* AlRh2Ba2 (R-3m): PBEsol calculated band gap Eg 0.00 eV
* AuPd4Fe (Pmmm): v2-sregTM average DOS within approximately ±0.4 eV of the Fermi level 0.872 states/eV per atom, spin polarization near the Fermi level -31.65 %, max. atomic spin moment ms 3.275 Bohr magnetons
* GeS2 (I-42d), +3% biaxial strain parallel to (001), zero out-of-plane strain: mTASK calculated lowest direct band-gap energy E_dir 4.050 eV
* Bi2CaO6 (P-31m), biaxial ε∥ = +0.5%, (0001) plane: MACE-MPA-0 (machine-learned potential) lowest optical phonon frequency at Γ (imaginary shown as negative) 68.65 cm^-1
* AlB2-type TiB2 (P6/mmm): RPA@r2SCAN formation energy per atom -1.05 eV/atom; vs experiment: formation enthalpy -77.4 kcal/mol (298 K, oxygen bomb calorimetry)
* AgCuBeGeSe4 (I-4): BLYP calculated band gap Eg 0.00 eV
* Mn2SrNAs (Cmcm), in the unit cell of CaMn2NAs: PBEsol magnetic moment 0.00 Bohr magnetons per atom
* In3AlSb4 (Pm): HSE06 calculated band gap Eg 0.69 eV